DFT results

We ran DD-PBE0 on HSE06 geometries on a complex of Mg-site B and Mg-site B in B1 MgO (charge +1, spin 1/2, about C2 symmetry, nucleus: O with 1 B at 1.49 Å and 5 Mg at 2.10 to 2.38 Å, 1.49 Å from the atom with the most spin, mean of 2 alike) (remark: this charge is never the stable one) and found that its isotropic ¹⁷O hyperfine coupling a is -23.5 MHz, its axial ¹⁷O hyperfine coupling b (A∥ = a + 2b) is -9.68 MHz, its quadrupole coupling eQVzz/h of ¹⁷O is -4.50 MHz and its net spin on the atom (in its Voronoi cell) is 0.053 electrons.

When a complex of Zn-site Mg and Zn-site Sn in wurtzite ZnO [P63mc] (charge +1, spin 1/2, about Cs symmetry, nucleus: O with 1 Sn at 2.02 Å and 3 Zn at 2.04 to 2.05 Å, 2.02 Å from the atom with the most spin, mean of 2 alike) is calculated with r2SCAN on HSE06 geometries (remark: probably depends on the cell's size; in a test radical the isotropic part was over 25% off the all-electron value), the isotropic ¹⁷O hyperfine coupling a is -109 MHz and the axial ¹⁷O hyperfine coupling b (A∥ = a + 2b) is -8.19 MHz.

When a complex of Hf-site Ti and H at an interstitial site in ordered Hf0.5Zr0.5O2 [Pc] (polar orthorhombic phase, Hf and Zr in alternate (001) planes, charge 0, spin 1/2, about C1 symmetry, nucleus: O with 1 Hf at 2.03 Å, 1 Zr at 2.12 Å, 1 H at 2.14 Å and 1 Ti at 2.15 Å, 2.15 Å from the atom with the most spin) is calculated with DD-PBE0 on HSE06 geometries, the isotropic ¹⁷O hyperfine coupling a is 2.39 MHz, the axial ¹⁷O hyperfine coupling b (A∥ = a + 2b) is -1.38 MHz, the quadrupole coupling eQVzz/h of ¹⁷O is 1.64 MHz and the net spin on the atom (in its Voronoi cell) is 0.009 electrons.

We ran r2SCAN on HSE06 geometries on a complex of N-site O and Si on the N site in beta-Si3N4 [P63/m] (charge -1, spin 1/2, on the N site with 3 Si at a mean 1.74 Å and the N site with 3 Si at a mean 1.74 Å, about C1 symmetry, nucleus: O with 2 Si at 1.59 to 1.66 Å, part of the defect, 2.54 Å from the atom with the most spin) (remark: in a test radical the isotropic part was over 25% off the all-electron value) and found that its isotropic ¹⁷O hyperfine coupling a is -59.4 MHz and its axial ¹⁷O hyperfine coupling b (A∥ = a + 2b) is -7.93 MHz.

We ran DD-PBE0 on HSE06 geometries on O-site Te in monoclinic ZrO2 [P21/c] (charge -1, spin 1/2, on the O site with 3 Zr at a mean 2.09 Å, about C1 symmetry, nucleus: O with 4 Zr at 2.14 to 2.23 Å, 2.14 Å from the atom with the most spin) and found that its isotropic ¹⁷O hyperfine coupling a is 1.64 MHz, its axial ¹⁷O hyperfine coupling b (A∥ = a + 2b) is -3.12 MHz, its quadrupole coupling eQVzz/h of ¹⁷O is -0.95 MHz and its net spin on the atom (in its Voronoi cell) is 0.039 electrons.

When a complex of Ge-site Ga and a vacancy on the O sublattice in tetragonal GeO2 (charge 0, spin 1/2, about Cs symmetry, nucleus: O with 3 Ge at 1.85 to 1.94 Å, 3.32 Å from the atom with the most spin, mean of 2 alike) is calculated with r2SCAN on HSE06 geometries (remark: this charge is never the stable one; in a test radical the isotropic part was over 25% off the all-electron value), the isotropic ¹⁷O hyperfine coupling a is -19.8 MHz and the axial ¹⁷O hyperfine coupling b (A∥ = a + 2b) is -3.38 MHz.

When C on O's site next to Si on Al's site in alpha-Al2O3 [R-3c] (charge +2, spin 1/2, about C1 symmetry, nucleus: O with 1 Si at 1.78 Å and 3 Al at 1.86 to 2.13 Å, 2.63 Å from the atom with the most spin) is calculated with r2SCAN on HSE06 geometries (remark: in a test radical the isotropic part was over 25% off the all-electron value), the isotropic ¹⁷O hyperfine coupling a is -11.3 MHz and the axial ¹⁷O hyperfine coupling b (A∥ = a + 2b) is -4.88 MHz.

When Al on Si's site next to Sn on Si's site in α-quartz SiO2 [P3221] (charge +1, spin 1, about C1 symmetry, nucleus: O with 1 Si at 1.60 Å and 1 Al at 1.67 Å, 2.74 Å from the atom with the most spin) is calculated with PBEsol on HSE06 geometries (remark: HSE06, which gave the structure, may spread the hole too far), the isotropic ¹⁷O hyperfine coupling a is -2.37 MHz, the axial ¹⁷O hyperfine coupling b (A∥ = a + 2b) is -9.22 MHz, the quadrupole coupling eQVzz/h of ¹⁷O is -2.36 MHz and the net spin on the atom (in its Voronoi cell) is 0.167 electrons.

We ran r2SCAN on HSE06 geometries on Cu on Y's site in cubic Y2O3 [Ia-3] (charge +2, spin 1, on the Y site with 6 O at a mean 2.28 Å, about C1 symmetry, nucleus: O with 1 Cu at 1.90 Å and 3 Y at 2.30 to 2.51 Å, 2.94 Å from the atom with the most spin) (remark: a lower, rearranged state exists; in a test radical the isotropic part was over 25% off the all-electron value) and found that its isotropic ¹⁷O hyperfine coupling a is -4.30 MHz and its axial ¹⁷O hyperfine coupling b (A∥ = a + 2b) is -4.43 MHz.

We ran DD-PBE0 on HSE06 geometries on Ti on Hf's site in HfSiO4 [I41/amd] (charge +1, spin 1/2, about C1 symmetry, nucleus: O with 1 Si at 1.61 Å and 2 Hf at 2.11 to 2.26 Å, 2.62 Å from the atom with the most spin) and found that its isotropic ¹⁷O hyperfine coupling a is -1.63 MHz, its axial ¹⁷O hyperfine coupling b (A∥ = a + 2b) is -5.56 MHz, its quadrupole coupling eQVzz/h of ¹⁷O is -2.60 MHz and its net spin on the atom (in its Voronoi cell) is 0.029 electrons.

When Sn-site Cr in rutile SnO2 [P42/mnm] (charge -1, spin 3/2, about D2h symmetry, nucleus: O with 3 Sn at 2.06 to 2.07 Å, 4.27 Å from the atom with the most spin, mean of 8 alike) is calculated with DFT-HSE06, the isotropic ¹⁷O hyperfine coupling a is -0.28 MHz, the axial ¹⁷O hyperfine coupling b (A∥ = a + 2b) is -0.16 MHz, the quadrupole coupling eQVzz/h of ¹⁷O is 6.61 MHz, the field-gradient asymmetry η is 0.08 and the net spin on the atom (in its Voronoi cell) is 0.001 electrons.

When Ba on Hf's site next to N on O's site in monoclinic HfO2 [P21/c] (charge +2, spin 1/2, on the O site with 3 Hf at a mean 2.08 Å, about C1 symmetry, nucleus: O with 1 N at 1.36 Å, 2 Hf at 2.15 to 2.27 Å and 1 Ba at 2.54 Å, 1.36 Å from the atom with the most spin) is calculated with PBEsol on HSE06 geometries, the isotropic ¹⁷O hyperfine coupling a is -5.56 MHz, the axial ¹⁷O hyperfine coupling b (A∥ = a + 2b) is -25.3 MHz, the quadrupole coupling eQVzz/h of ¹⁷O is -10.4 MHz and the net spin on the atom (in its Voronoi cell) is 0.148 electrons.

When Si-site Co in sinoite (Si2N2O) (charge -1, spin 2, about C1 symmetry, nucleus: O with 1 Si at 1.59 Å and 1 Co at 1.79 Å, 1.79 Å from the atom with the most spin) is calculated with PBEsol on HSE06 geometries, the isotropic ¹⁷O hyperfine coupling a is -17.5 MHz, the axial ¹⁷O hyperfine coupling b (A∥ = a + 2b) is -2.78 MHz, the quadrupole coupling eQVzz/h of ¹⁷O is -2.96 MHz and the net spin on the atom (in its Voronoi cell) is 0.228 electrons.

When Ti-site Ni in rutile (TiO2) (charge -2, spin 1, about D2h symmetry, nucleus: O with 2 Ti at 1.86 to 1.87 Å and 1 Ni at 2.05 Å, 2.05 Å from the atom with the most spin, mean of 4 alike) is calculated with DFT-HSE06, the isotropic ¹⁷O hyperfine coupling a is -19.0 MHz, the axial ¹⁷O hyperfine coupling b (A∥ = a + 2b) is -3.75 MHz, the quadrupole coupling eQVzz/h of ¹⁷O is 1.66 MHz, the field-gradient asymmetry η is 0.79, the net spin on the atom (in its Voronoi cell) is 0.035 electrons and the net s spin on the atom (in its PAW sphere) is 0.004 electrons.

When Ga on In's site next to N on O's site in bixbyite In2O3 [Ia-3] (charge 0, spin 1/2, on the In site with 6 O at a mean 2.19 Å, about C1 symmetry, nucleus: O with 3 In at 2.10 to 2.20 Å and 1 Ga at 2.25 Å, 2.69 Å from the atom with the most spin) is calculated with r2SCAN on HSE06 geometries (remark: in a test radical the isotropic part was over 25% off the all-electron value), the isotropic ¹⁷O hyperfine coupling a is -25.9 MHz and the axial ¹⁷O hyperfine coupling b (A∥ = a + 2b) is -13.5 MHz.

We ran DFT-HSE06 on a vacancy of O next to a vacancy of O in ZrSiO4 [I41/amd] (charge -3, spin 1/2, about C1 symmetry, nucleus: O with 1 Si at 1.70 Å and 2 Zr at 2.10 to 2.20 Å, 3.8 Å from the atom with the most spin) and found that its isotropic ¹⁷O hyperfine coupling a is -13.9 MHz, its axial ¹⁷O hyperfine coupling b (A∥ = a + 2b) is -1.75 MHz, its net spin on the atom (in its Voronoi cell) is 0.012 electrons, its net s spin on the atom (in its PAW sphere) is 0.002 electrons and its net p spin on the atom (in its PAW sphere) is 0.007 electrons.

When Ti-site Re in tetragonal SrTiO3 (charge +1, spin 1, about C1 symmetry, nucleus: O with 1 Re at 1.94 Å, 1 Ti at 2.02 Å and 2 Sr at 2.69 to 2.79 Å, 1.94 Å from the atom with the most spin) is calculated with PBEsol on HSE06 geometries (remark: some of the distortion may be the host's own), the isotropic ¹⁷O hyperfine coupling a is 0.70 MHz, the axial ¹⁷O hyperfine coupling b (A∥ = a + 2b) is -4.42 MHz, the quadrupole coupling eQVzz/h of ¹⁷O is -1.77 MHz and the net spin on the atom (in its Voronoi cell) is 0.062 electrons.

We ran DD-PBE0 on HSE06 geometries on a complex of O-site F and Ga-site Fe in monoclinic Ga2O3 (charge +1, spin 5/2, on the O site with 3 Ga at a mean 1.91 Å and the Ga site with 6 O at a mean 2.00 Å, about C1 symmetry, nucleus: O with 2 Ga at 1.84 to 1.96 Å and 1 Fe at 1.93 Å, 1.93 Å from the atom with the most spin) and found that its isotropic ¹⁷O hyperfine coupling a is -13.8 MHz, its axial ¹⁷O hyperfine coupling b (A∥ = a + 2b) is -2.55 MHz, its quadrupole coupling eQVzz/h of ¹⁷O is 4.48 MHz and its net spin on the atom (in its Voronoi cell) is 0.146 electrons.

When a complex of La-site Y and La-site Y in hexagonal La2O3 (charge +1, spin 1/2, about Cs symmetry, nucleus: O with 2 Y at 2.28 Å, 1 O at 2.36 Å and 2 La at 2.50 to 2.74 Å, 2.36 Å from the atom with the most spin) is calculated with DD-PBE0 on HSE06 geometries, the isotropic ¹⁷O hyperfine coupling a is -50.8 MHz, the axial ¹⁷O hyperfine coupling b (A∥ = a + 2b) is -59.4 MHz, the quadrupole coupling eQVzz/h of ¹⁷O is -6.69 MHz and the net spin on the atom (in its Voronoi cell) is 0.376 electrons.

We ran PBEsol on HSE06 geometries on In-site W in InGaZnO4 [P2/m] (Ga and Zn ordered in rows, charge +2, spin 1/2, on the In site with 6 O at a mean 2.19 Å, about Ci symmetry, nucleus: O with 1 Ga at 1.97 Å and 3 In at 2.17 to 2.27 Å, 3.95 Å from the atom with the most spin, mean of 2 alike) (remark: sensitive to the k-mesh) and found that its isotropic ¹⁷O hyperfine coupling a is -16.5 MHz, its axial ¹⁷O hyperfine coupling b (A∥ = a + 2b) is -1.66 MHz, its quadrupole coupling eQVzz/h of ¹⁷O is -1.59 MHz and its net spin on the atom (in its Voronoi cell) is 0.011 electrons.